Relaxed structures from a DFT study of these cases:
- an N vacancy with added H and F near the interface of Al2O3 on GaN(0001)
- an N vacancy near the interface of Al2O3 on GaN(0001)

They can include metastable forms and reference structures, such as a clean host or a free molecule. Learned potentials proposed many of the starting structures, and made any amorphous part.

A periodic cell (Al52FGa75H5N74O79, charge -2, net moment 1 μB), relaxed in r2SCAN:
286
Lattice="11.4785 0 0 -0.4415 11.47 0 -0.3313 -0.3754 23.6772" pbc="T T T"
N 7.852 5.479 0.039
N 0.791 10.079 0.015
N 8.734 2.447 0.099
N 2.527 3.996 0.058
N 10.949 4.766 0.115
N 6.958 8.548 0.148
N 6.537 0.166 0.222
N 0.333 1.678 0.167
N 4.747 6.26 0.168
N 1.687 7.054 0.239
N 10.032 7.834 0.234
N 3.914 9.363 0.188
N 9.152 10.886 0.258
Ga 5.154 1.474 0.665
Ga 2.155 2.185 0.68
Ga 7.35 3.724 0.677
Ga 4.312 4.457 0.735
Ga 2.541 10.618 0.728
Ga 8.298 0.722 0.84
Ga 10.47 2.995 0.757
Ga 1.223 5.232 0.779
Ga 9.575 6.007 0.772
Ga 6.555 6.744 0.769
Ga 3.48 7.57 0.808
Ga 0.326 8.343 0.796
Ga 5.674 9.823 0.828
Ga 10.963 11.327 0.776
Ga 8.687 9.075 0.859
N 2.106 2.187 2.645
N 5.181 1.434 2.652
N 10.492 2.955 2.7
N 7.39 3.72 2.669
N 4.307 4.48 2.689
N 1.222 5.25 2.718
N 9.601 6.012 2.72
N 6.529 6.781 2.721
N 3.437 7.557 2.738
N 0.344 8.321 2.732
N 2.536 10.615 2.686
N 10.947 11.364 2.715
N 8.283 0.682 2.764
N 8.719 9.084 2.783
N 5.651 9.85 2.756
Ga 3.427 0.927 3.333
Ga 0.349 1.686 3.343
Ga 5.633 3.208 3.332
Ga 2.55 3.96 3.331
Ga 4.761 6.261 3.343
Ga 6.503 0.18 3.367
Ga 8.717 2.473 3.367
Ga 10.925 4.739 3.351
Ga 7.836 5.492 3.358
Ga 1.666 7.036 3.362
Ga 10.052 7.794 3.372
Ga 6.957 8.56 3.404
Ga 3.868 9.354 3.356
Ga 0.791 10.101 3.377
Ga 9.174 10.872 3.389
N 6.51 0.176 5.309
N 3.421 0.925 5.285
N 0.338 1.678 5.292
N 8.72 2.457 5.315
N 5.633 3.22 5.286
N 2.546 3.957 5.271
N 10.909 4.729 5.288
N 7.837 5.509 5.305
N 4.759 6.274 5.283
N 1.659 7.026 5.298
N 10.054 7.794 5.313
N 6.963 8.577 5.341
N 3.868 9.356 5.293
N 0.781 10.095 5.312
N 9.176 10.866 5.331
Ga 4.301 4.496 5.931
Ga 1.205 5.22 5.902
Ga 3.437 7.561 5.909
Ga 8.28 0.667 5.965
Ga 5.18 1.445 5.951
Ga 2.096 2.187 5.961
Ga 10.493 2.947 5.96
Ga 7.392 3.732 5.962
Ga 9.602 6.014 5.964
Ga 6.516 6.786 5.963
Ga 0.339 8.308 5.957
Ga 8.746 9.074 5.983
Ga 5.631 9.862 5.964
Ga 2.541 10.615 5.964
Ga 10.945 11.368 5.981
N 1.177 5.183 7.813
N 3.439 7.584 7.832
N -0.079 -0.124 7.923
N 8.282 0.654 7.909
N 5.169 1.461 7.891
N 2.083 2.178 7.91
N 10.49 2.921 7.906
N 7.388 3.739 7.906
N 4.286 4.524 7.868
N 9.595 6.013 7.906
N 6.519 6.812 7.901
N 0.356 8.297 7.893
N 8.776 9.069 7.924
N 5.637 9.884 7.9
N 2.533 10.618 7.898
Ga 1.689 6.984 8.426
Ga 8.712 2.442 8.54
Ga 5.598 3.253 8.535
Ga 2.528 3.978 8.529
Ga 4.731 6.322 8.533
Ga 6.981 8.614 8.531
Ga 6.498 0.209 8.572
Ga 3.417 0.919 8.565
Ga 0.326 1.645 8.601
Ga 10.894 4.72 8.55
Ga 7.825 5.534 8.573
Ga 10.105 7.771 8.613
Ga 3.863 9.356 8.55
Ga 0.798 10.056 8.618
Ga 9.193 10.865 8.58
H 1.483 6.459 9.952
N 4.664 6.426 10.44
N 6.473 0.305 10.518
N 3.399 0.946 10.513
N 8.684 2.439 10.468
N 5.573 3.311 10.462
N 2.529 3.968 10.467
N 10.775 4.669 10.504
N 7.77 5.564 10.531
N 7.02 8.686 10.455
N 3.908 9.47 10.463
N 9.217 10.882 10.52
N 0.304 1.615 10.588
N 10.199 7.743 10.556
N 0.817 10.039 10.558
Ga 2.085 2.206 11.098
Ga 10.42 2.884 11.125
Ga 7.358 3.741 11.059
Ga 4.296 4.657 11.145
Ga 1.104 5.172 11.09
Ga 6.434 6.905 11.091
Ga 8.852 9.079 11.076
Ga 5.66 9.961 11.075
Ga 8.271 0.662 11.189
Ga 5.103 1.576 11.182
Ga 9.546 6.034 11.231
Ga 3.282 7.761 11.223
Ga 2.544 10.634 11.189
Ga -0.498 11.236 11.288
Ga 0.688 8.126 11.393
F 2.884 5.659 12.382
H 8.34 0.579 12.721
O 6.63 7.46 12.838
O 7.342 3.273 12.868
O 0.688 4.827 12.9
O 5.076 4.879 12.931
O 4.03 7.73 12.93
O 9.101 9.016 12.923
O 5.415 10.125 12.9
O 4.658 2.058 12.992
O 1.86 2.307 12.956
O 10.37 2.796 13.095
O 9.029 6.15 13.098
O -0.212 10.703 13.111
O 2.581 10.828 13.089
O 0.177 7.819 13.309
Al 8.176 7.72 13.642
Al 0.536 3.279 13.728
Al 5.661 3.388 13.757
Al 4.013 6.152 13.765
Al 5.371 8.49 13.808
Al 8.732 2.863 13.911
Al 0.801 6.271 13.925
Al 4.178 10.943 13.954
Al 10.608 9.208 14.06
Al 3.04 2.337 14.318
Al 1.157 11.107 14.341
O 2.412 6.197 14.728
O 8.656 1.321 14.812
Al 9.354 5.741 14.821
O 6.967 8.644 14.872
O 5.551 0.563 14.999
O 4.16 3.61 14.967
O -0.346 5.441 15.03
O 4.349 9.508 15.006
O 5.042 6.842 15.085
O 9.549 7.648 15.072
O 3.103 0.717 15.182
O 0.447 0.778 15.195
O 6.696 3.02 15.248
O 8.989 4.048 15.164
O 1.451 3.085 15.261
O 0.69 9.605 15.298
O 9.441 10.267 15.268
Al 10.181 0.526 15.402
Al 7.03 1.221 15.621
O 7.579 5.98 15.713
Al 7.923 9.695 15.948
Al 6.456 7.313 16.098
Al 7.491 4.266 16.309
Al 2.514 6.551 16.433
Al 4.504 0.881 16.493
Al 0.701 2.069 16.601
O 7.205 11.121 16.583
Al 4.324 3.996 16.683
Al 4.124 9.217 16.671
O 10.375 1.604 16.8
Al -0.137 5.301 16.767
O 2.697 8.248 16.823
O 0.821 6.77 16.928
Al 9.533 7.709 16.871
Al 0.946 8.858 16.898
O 7.939 8.355 17.125
O 6.145 1.493 17.234
O 9.763 6.005 17.219
O 3.806 2.4 17.27
O 5.91 4.542 17.363
O 3.2 5.236 17.404
O 5.358 8.085 17.364
O 0.163 3.727 17.506
O 10.707 8.831 17.52
O 4.01 10.803 17.481
O 8.54 3.902 17.794
Al 9.527 2.496 18.026
Al 7.121 0.396 18.098
O 1.52 1.415 18.119
O 1.551 9.795 18.452
O 8.504 1.201 18.732
Al 9.062 5.466 18.826
Al 3.286 2.314 18.951
Al 1.52 -0.062 19.149
Al 5.079 7.682 19.059
Al 5.881 4.632 19.179
Al 10.216 9.223 19.209
O 5.907 10.824 19.284
O -0.639 10.992 19.293
Al 0.331 3.496 19.365
O 2.16 3.681 19.39
Al 2.929 5.332 19.362
O 4.647 6.015 19.416
O 9.647 7.286 19.437
O 3.769 8.827 19.441
O 8.663 10.156 19.386
Al 4.097 10.668 19.366
O 10.575 2.225 19.456
O 10.72 4.986 19.536
O 1.679 6.645 19.496
O 3.39 0.6 19.596
Al 9.876 0.503 19.653
O 4.815 3.262 19.668
O 7.503 5.208 19.741
Al 1.968 8.456 19.663
Al -0.163 6.687 19.942
O 6.5 8.095 19.944
Al 7.101 9.693 19.87
O 0.169 8.527 20.139
O 1.584 -0.29 21.117
O 6.736 2.086 21.33
O 0.538 3.584 21.313
O 3.04 5.143 21.306
O 3.992 10.635 21.332
O 9.331 0.647 21.392
Al 5.236 2.932 21.545
O 2.076 8.65 21.489
O 3.414 2.278 21.551
O 8.959 3.857 21.579
O 5.783 4.757 21.554
O 7.226 9.759 21.643
Al 3.158 0.455 21.658
Al 7.575 5.113 21.676
O 10.867 6.303 21.667
O 4.834 7.636 21.746
O 10.012 9.275 21.705
Al 0.492 9.586 21.749
Al 2.24 3.635 21.84
O 7.989 6.892 21.754
Al 8.348 2.133 21.892
Al 10.62 4.502 21.907
Al 6.629 8.062 21.891
Al 4.47 5.894 21.988
Al 3.689 9.012 22.015
Al 9.618 7.514 22.055
Al 8.759 10.486 22.115
H -0.021 1.286 22.823
H 6.238 -0.243 22.879
H 1.35 6.7 22.897
N 3.088 0.502 23.635
N 5.261 2.85 23.641

A periodic cell (Al52FGa75H5N74O79, charge -3), relaxed in r2SCAN:
286
Lattice="11.4785 0 0 -0.4415 11.47 0 -0.3313 -0.3754 23.6772" pbc="T T T"
N 2.528 3.998 0.046
N 7.854 5.479 0.033
N 0.795 10.081 0.014
N 8.736 2.449 0.099
N 10.948 4.769 0.106
N 6.96 8.548 0.142
N 6.537 0.168 0.215
N 0.332 1.681 0.165
N 4.749 6.258 0.158
N 1.687 7.056 0.234
N 3.914 9.363 0.179
N 9.148 10.888 0.249
N 10.033 7.831 0.25
Ga 5.152 1.475 0.661
Ga 2.155 2.19 0.676
Ga 7.35 3.725 0.674
Ga 4.309 4.457 0.728
Ga 2.542 10.62 0.724
Ga 8.299 0.723 0.837
Ga 10.472 3 0.756
Ga 1.223 5.231 0.772
Ga 9.575 6.002 0.775
Ga 6.556 6.743 0.763
Ga 3.481 7.569 0.799
Ga 0.329 8.346 0.798
Ga 5.675 9.824 0.819
Ga 10.961 11.328 0.769
Ga 8.685 9.08 0.859
N 5.177 1.438 2.647
N 2.103 2.194 2.643
N 10.49 2.962 2.7
N 7.385 3.723 2.664
N 4.301 4.481 2.681
N 1.219 5.253 2.71
N 9.599 6.011 2.721
N 6.529 6.783 2.711
N 3.435 7.559 2.728
N 0.342 8.325 2.73
N 5.651 9.854 2.745
N 2.532 10.62 2.679
N 10.943 11.368 2.708
N 8.28 0.687 2.759
N 8.715 9.088 2.78
Ga 3.421 0.931 3.332
Ga 0.345 1.69 3.342
Ga 5.628 3.212 3.332
Ga 2.544 3.968 3.338
Ga 4.761 6.262 3.334
Ga 3.865 9.36 3.345
Ga 6.5 0.183 3.364
Ga 8.715 2.479 3.366
Ga 10.927 4.744 3.361
Ga 7.832 5.495 3.36
Ga 1.664 7.039 3.359
Ga 10.047 7.796 3.37
Ga 6.952 8.563 3.402
Ga 0.787 10.105 3.377
Ga 9.172 10.876 3.387
N 6.504 0.184 5.303
N 3.41 0.931 5.281
N 0.331 1.683 5.289
N 8.716 2.466 5.311
N 5.624 3.226 5.282
N 2.534 3.971 5.28
N 10.912 4.74 5.298
N 7.828 5.511 5.303
N 4.759 6.274 5.265
N 1.654 7.035 5.287
N 10.043 7.796 5.305
N 6.954 8.58 5.335
N 3.863 9.368 5.274
N 0.774 10.099 5.307
N 9.17 10.87 5.324
Ga 5.168 1.452 5.949
Ga 4.295 4.508 5.938
Ga 1.204 5.247 5.937
Ga 3.44 7.567 5.89
Ga 8.278 0.674 5.961
Ga 2.087 2.197 5.966
Ga 10.491 2.955 5.966
Ga 7.383 3.736 5.966
Ga 9.592 6.019 5.969
Ga 6.507 6.79 5.968
Ga 0.33 8.309 5.959
Ga 8.737 9.078 5.981
Ga 5.621 9.867 5.96
Ga 2.534 10.617 5.964
Ga 10.939 11.372 5.983
N 3.453 7.591 7.776
N -0.091 -0.12 7.92
N 8.28 0.662 7.898
N 5.149 1.47 7.884
N 2.07 2.19 7.909
N 10.484 2.93 7.906
N 7.374 3.74 7.91
N 4.277 4.538 7.872
N 1.169 5.227 7.861
N 9.573 6.014 7.903
N 6.509 6.817 7.904
N 0.321 8.297 7.877
N 8.757 9.076 7.916
N 5.625 9.894 7.892
N 2.521 10.615 7.896
Ga 6.49 0.223 8.545
Ga 8.705 2.448 8.545
Ga 5.579 3.261 8.542
Ga 2.516 3.996 8.546
Ga 4.71 6.347 8.546
Ga 1.673 7.018 8.503
Ga 6.966 8.622 8.529
Ga 3.849 9.337 8.55
Ga 3.397 0.917 8.568
Ga 0.317 1.647 8.606
Ga 10.873 4.732 8.573
Ga 7.808 5.536 8.584
Ga 10.078 7.771 8.624
Ga 0.779 10.04 8.615
Ga 9.181 10.863 8.58
H 2.22 7.534 9.9
N 6.476 0.338 10.48
N 3.363 0.946 10.512
N 8.668 2.433 10.47
N 5.543 3.311 10.47
N 2.484 4.023 10.462
N 10.71 4.647 10.503
N 7.729 5.553 10.543
N 4.671 6.443 10.464
N 6.983 8.704 10.455
N 3.917 9.489 10.467
N 0.803 9.961 10.545
N 9.201 10.874 10.521
N 0.294 1.594 10.589
N 10.088 7.737 10.555
Ga 1.03 5.377 11.016
Ga 5.649 10.014 11.018
Ga 2.063 2.251 11.086
Ga 10.413 2.876 11.123
Ga 7.334 3.727 11.071
Ga 4.268 4.674 11.148
Ga 6.425 6.917 11.096
Ga 8.809 9.077 11.094
Ga 8.266 0.666 11.184
Ga 5.08 1.563 11.162
Ga 9.505 6.016 11.229
Ga 2.507 10.606 11.18
Ga 3.323 7.793 11.33
Ga -0.496 11.189 11.27
Ga 0.697 7.93 11.389
F 2.948 5.611 12.394
H 8.321 0.557 12.715
O 0.672 4.843 12.845
O 6.632 7.513 12.849
O 7.343 3.225 12.874
O 5.395 10.258 12.855
O 4.694 1.948 12.999
O 1.861 2.326 12.95
O 5.121 4.845 12.961
O 9.044 9.008 12.957
O 10.37 2.792 13.102
O 8.994 6.108 13.125
O 4.135 7.681 13.065
O -0.251 10.695 13.112
O 2.545 10.825 13.081
O 0.083 7.784 13.329
Al 0.533 3.323 13.697
Al 8.178 7.671 13.675
Al 5.428 8.687 13.706
Al 5.659 3.325 13.758
Al 3.997 6.062 13.801
Al 8.742 2.849 13.913
Al 0.761 6.257 13.9
Al 10.583 9.194 14.046
Al 4.127 11.078 13.955
Al 2.983 2.323 14.348
Al 1.133 11.054 14.323
O 2.355 6.16 14.665
O 8.672 1.31 14.823
Al 9.36 5.715 14.854
O 5.583 0.574 15.041
O 4.14 3.559 14.95
O -0.346 5.391 15.02
O 6.859 8.538 14.965
O 4.387 9.56 14.971
O 9.483 7.607 15.104
O 0.466 0.722 15.23
O 3.15 0.69 15.162
O 1.428 3.059 15.249
O 8.957 4.034 15.177
O 6.679 3.004 15.267
O 0.691 9.559 15.271
O 9.408 10.234 15.277
Al 10.188 0.49 15.409
O 4.725 6.44 15.453
Al 7.061 1.216 15.646
O 7.513 5.957 15.75
Al 7.895 9.634 15.991
Al 6.259 7.154 16.085
Al 7.477 4.237 16.329
Al 2.736 6.559 16.323
Al 4.546 0.914 16.512
Al 0.7 2.056 16.601
Al 4.163 9.276 16.644
O 7.203 11.099 16.589
Al 4.338 4.036 16.652
Al -0.039 5.322 16.747
O 10.383 1.606 16.791
O 2.77 8.27 16.769
Al 0.995 8.758 16.845
O 0.946 6.775 16.855
Al 9.536 7.692 16.907
O 9.818 5.977 17.196
O 8.017 8.427 17.25
O 6.188 1.504 17.271
O 3.836 2.421 17.263
O 5.92 4.52 17.393
O 3.175 5.201 17.427
O 5.373 8.11 17.361
O 0.196 3.737 17.514
O 10.77 8.783 17.498
O 4.04 10.83 17.493
O 8.552 3.889 17.802
Al 9.539 2.484 18.027
Al 7.143 0.376 18.11
O 1.555 1.407 18.098
O 1.58 9.767 18.436
O 8.534 1.177 18.735
Al 9.08 5.451 18.808
Al 3.297 2.313 18.937
Al 1.553 -0.081 19.112
Al 5.08 7.681 19.054
Al 5.883 4.624 19.2
Al 10.252 9.227 19.154
O -0.611 10.996 19.238
Al 2.919 5.329 19.328
O 5.936 10.789 19.286
O 10.598 2.215 19.449
Al 0.339 3.497 19.367
O 2.168 3.663 19.419
O 4.644 6.014 19.406
O 9.662 7.27 19.391
O 8.714 10.154 19.444
Al 4.118 10.664 19.376
O 1.663 6.641 19.492
O 3.78 8.824 19.455
O 3.405 0.597 19.593
O 10.717 4.971 19.565
Al 9.908 0.494 19.659
O 4.822 3.248 19.683
O 7.517 5.202 19.739
Al 1.967 8.452 19.657
Al 7.14 9.647 19.842
Al -0.168 6.689 19.942
O 6.508 8.065 19.941
O 0.163 8.534 20.138
O 1.587 -0.298 21.104
O 6.742 2.074 21.334
O 0.537 3.576 21.318
O 3.041 5.148 21.297
O 3.997 10.635 21.333
O 9.354 0.65 21.397
Al 5.24 2.922 21.543
O 5.79 4.757 21.54
O 2.076 8.643 21.485
O 3.419 2.27 21.559
O 8.961 3.85 21.578
O 7.235 9.743 21.626
Al 3.156 0.452 21.652
Al 7.585 5.113 21.666
O 10.865 6.313 21.668
O 4.839 7.633 21.745
O 10.027 9.267 21.739
Al 0.492 9.582 21.746
Al 2.246 3.633 21.819
O 8.003 6.893 21.753
Al 8.356 2.128 21.893
Al 10.62 4.505 21.891
Al 6.633 8.057 21.887
Al 4.471 5.891 21.977
Al 3.691 9.008 22.004
Al 9.624 7.519 22.08
Al 8.763 10.478 22.1
H -0.024 1.294 22.821
H 6.238 -0.238 22.872
H 1.348 6.703 22.892
N 3.086 0.502 23.631
N 5.262 2.851 23.636

A periodic cell (Al52FGa75H5N74O79, charge -2, net moment 1 μB), relaxed in r2SCAN:
286
Lattice="11.4785 0 0 -0.4415 11.47 0 -0.3313 -0.3754 23.6772" pbc="T T T"
N 2.526 4 0.047
N 7.856 5.486 0.032
N 0.794 10.08 0.026
N 8.737 2.452 0.106
N 10.948 4.776 0.106
N 6.962 8.548 0.141
N 6.537 0.169 0.216
N 0.332 1.681 0.171
N 4.747 6.258 0.164
N 1.684 7.057 0.238
N 3.908 9.361 0.177
N 10.035 7.828 0.291
N 9.145 10.887 0.259
Ga 5.153 1.476 0.659
Ga 2.155 2.192 0.678
Ga 7.35 3.73 0.67
Ga 4.307 4.458 0.73
Ga 2.542 10.622 0.727
Ga 8.298 0.726 0.84
Ga 10.474 3.003 0.757
Ga 1.223 5.233 0.775
Ga 9.574 5.996 0.79
Ga 6.556 6.745 0.762
Ga 3.48 7.569 0.803
Ga 0.337 8.349 0.818
Ga 5.671 9.823 0.812
Ga 10.959 11.329 0.776
Ga 8.681 9.084 0.875
N 5.182 1.437 2.648
N 2.108 2.195 2.648
N 10.499 2.963 2.704
N 7.391 3.723 2.664
N 4.306 4.48 2.687
N 1.226 5.254 2.717
N 9.608 6.008 2.737
N 6.536 6.783 2.714
N 3.44 7.559 2.736
N 0.352 8.324 2.749
N 5.655 9.853 2.743
N 2.536 10.62 2.686
N 10.951 11.367 2.718
N 8.287 0.687 2.765
N 8.723 9.087 2.795
Ga 3.427 0.932 3.331
Ga 0.352 1.689 3.347
Ga 5.635 3.211 3.328
Ga 2.549 3.968 3.341
Ga 4.769 6.261 3.332
Ga 3.871 9.361 3.344
Ga 6.507 0.183 3.36
Ga 8.723 2.481 3.364
Ga 10.938 4.742 3.37
Ga 7.839 5.492 3.358
Ga 1.672 7.037 3.37
Ga 10.057 7.795 3.38
Ga 6.957 8.562 3.398
Ga 0.794 10.105 3.388
Ga 9.18 10.878 3.391
N 6.518 0.182 5.303
N 3.418 0.93 5.284
N 0.344 1.68 5.299
N 8.733 2.467 5.312
N 5.637 3.223 5.282
N 2.544 3.971 5.289
N 10.931 4.737 5.312
N 7.846 5.507 5.304
N 4.775 6.272 5.27
N 1.671 7.033 5.307
N 10.063 7.795 5.323
N 6.969 8.579 5.334
N 3.874 9.369 5.279
N 0.784 10.093 5.326
N 9.188 10.87 5.331
Ga 5.178 1.448 5.941
Ga 4.308 4.501 5.932
Ga 1.22 5.244 5.948
Ga 3.461 7.568 5.885
Ga 5.637 9.865 5.948
Ga 8.295 0.674 5.952
Ga 2.099 2.196 5.969
Ga 10.505 2.952 5.972
Ga 7.397 3.732 5.96
Ga 9.607 6.014 5.968
Ga 6.53 6.787 5.955
Ga 0.347 8.305 5.978
Ga 8.75 9.079 5.978
Ga 2.543 10.618 5.966
Ga -0.525 11.371 5.994
N 3.491 7.592 7.783
N -0.068 -0.124 7.941
N 8.306 0.661 7.891
N 5.16 1.46 7.878
N 2.084 2.193 7.918
N 10.507 2.929 7.918
N 7.392 3.733 7.907
N 4.293 4.529 7.871
N 1.195 5.234 7.888
N 9.594 6.009 7.907
N 6.546 6.812 7.891
N 0.355 8.278 7.922
N 8.777 9.076 7.918
N 5.646 9.887 7.884
N 2.53 10.614 7.906
Ga 6.516 0.218 8.515
Ga 8.725 2.445 8.542
Ga 5.599 3.247 8.526
Ga 4.763 6.327 8.513
Ga 1.739 7.018 8.477
Ga 6.986 8.616 8.52
Ga 3.873 9.354 8.528
Ga 3.406 0.92 8.572
Ga 0.337 1.648 8.624
Ga 2.536 3.988 8.555
Ga 10.89 4.731 8.577
Ga 7.832 5.524 8.579
Ga 10.077 7.764 8.618
Ga 0.795 10.038 8.634
Ga 9.198 10.863 8.584
H 2.345 7.338 9.964
N 6.506 0.313 10.437
N 4.784 6.385 10.432
N 3.363 0.94 10.52
N 8.69 2.437 10.469
N 5.556 3.281 10.454
N 2.49 4.04 10.483
N 10.745 4.666 10.513
N 7.762 5.527 10.542
N 6.987 8.695 10.45
N 3.91 9.473 10.459
N 9.216 10.875 10.527
N 0.317 1.597 10.616
N 10.027 7.732 10.558
N 0.801 9.916 10.579
Ga 1.047 5.395 11.042
Ga 5.663 10.009 11.003
Ga 5.121 1.516 11.124
Ga 2.079 2.256 11.143
Ga 10.43 2.884 11.135
Ga 7.339 3.708 11.063
Ga 4.284 4.633 11.116
Ga 6.502 6.902 11.101
Ga 8.784 9.098 11.117
Ga 8.278 0.667 11.177
Ga 3.523 7.71 11.197
Ga 2.506 10.598 11.202
Ga 9.501 5.99 11.269
Ga 0.434 7.934 11.335
Ga -0.49 11.195 11.294
F 2.889 5.869 12.242
H 8.307 0.577 12.709
O 0.712 4.887 12.833
O 5.433 10.287 12.827
O 7.309 3.27 12.873
O 4.932 4.749 12.95
O 6.634 7.488 12.865
O 4.857 1.729 12.973
O 1.854 2.398 13.013
O 4.134 7.74 12.992
O 9.041 9.002 12.968
O 10.344 2.85 13.104
O -0.254 10.719 13.124
O 2.55 10.856 13.08
O 9.018 6.112 13.161
O 0.079 7.82 13.308
Al 5.606 3.236 13.749
Al 0.472 3.414 13.739
Al 3.961 6.117 13.743
Al 8.182 7.667 13.71
Al 5.424 8.73 13.702
Al 8.703 2.877 13.916
Al 0.743 6.294 13.898
Al 4.176 11.213 13.868
Al 10.57 9.223 14.083
Al 1.143 11.073 14.339
Al 2.806 2.354 14.524
O 2.353 6.165 14.621
O 8.656 1.325 14.81
Al 9.359 5.731 14.936
O 4.379 9.609 14.925
O 4.117 3.466 14.968
O -0.33 5.328 14.977
O 6.86 8.558 14.958
O 5.571 0.568 15.101
O 0.448 0.743 15.246
O 3.099 0.712 15.193
O 8.932 4.041 15.188
O 9.486 7.619 15.151
O 6.658 2.995 15.253
O 1.337 3.106 15.314
O 0.685 9.569 15.256
O 9.401 10.252 15.268
Al 10.166 0.506 15.407
O 4.709 6.486 15.384
Al 7.057 1.218 15.67
O 7.48 5.963 15.75
Al 7.905 9.636 16.003
Al 6.239 7.173 16.065
Al 7.443 4.235 16.316
Al 2.741 6.568 16.288
Al 4.532 0.909 16.538
Al 4.15 9.296 16.594
O 7.221 11.113 16.602
Al 0.639 2.048 16.657
Al 4.323 4.006 16.661
Al -0.02 5.288 16.716
O 2.758 8.281 16.729
O 10.337 1.591 16.815
O 0.934 6.767 16.798
Al 0.991 8.767 16.826
Al 9.524 7.662 17.02
O 9.8 5.905 17.086
O 6.182 1.513 17.296
O 3.812 2.41 17.292
O 5.344 8.115 17.337
O 7.994 8.435 17.263
O 5.896 4.515 17.382
O 3.163 5.203 17.389
O 0.172 3.725 17.531
O 10.771 8.822 17.459
O 4.025 10.821 17.497
O 8.511 3.867 17.795
Al 7.13 0.371 18.127
O 1.529 1.413 18.121
Al 9.498 2.47 18.054
O 1.564 9.764 18.437
O 8.509 1.17 18.778
Al 9.064 5.408 18.753
Al 3.301 2.32 18.977
Al 5.065 7.684 19.034
Al 1.561 -0.076 19.122
Al 10.284 9.29 19.106
Al 5.873 4.63 19.195
O 9.663 7.243 19.174
O -0.608 11.027 19.236
Al 2.901 5.341 19.315
O 5.93 10.761 19.282
Al 0.325 3.499 19.377
O 2.159 3.675 19.414
O 4.627 6.014 19.382
Al 4.11 10.646 19.378
O 10.574 2.223 19.465
O 10.689 4.967 19.543
O 1.63 6.641 19.462
O 3.757 8.81 19.459
O 8.729 10.148 19.452
O 3.397 0.588 19.594
Al 9.901 0.501 19.683
O 4.823 3.249 19.689
O 7.513 5.203 19.723
Al 1.942 8.446 19.654
Al 7.15 9.624 19.823
Al -0.213 6.691 19.895
O 6.493 8.052 19.931
O 0.119 8.528 20.122
O 1.578 -0.307 21.111
O 6.736 2.069 21.344
O 0.528 3.599 21.315
O 3.032 5.161 21.293
O 3.982 10.625 21.333
O 9.354 0.645 21.417
O 3.405 2.273 21.545
Al 5.24 2.926 21.547
O 5.789 4.767 21.536
O 2.048 8.629 21.481
O 8.952 3.85 21.578
O 10.812 6.328 21.626
O 7.236 9.734 21.612
Al 3.149 0.447 21.656
Al 7.587 5.122 21.652
O 8.014 6.905 21.738
O 4.832 7.632 21.748
Al 2.239 3.645 21.819
O 10.025 9.258 21.769
Al 0.476 9.576 21.756
Al 8.351 2.128 21.899
Al 10.604 4.516 21.89
Al 6.626 8.056 21.88
Al 4.466 5.893 21.982
Al 3.672 8.997 21.997
Al 9.618 7.528 22.142
Al 8.755 10.471 22.109
H -0.025 1.289 22.827
H 6.241 -0.235 22.872
H 1.348 6.71 22.896
N 3.086 0.504 23.634
N 5.259 2.855 23.636
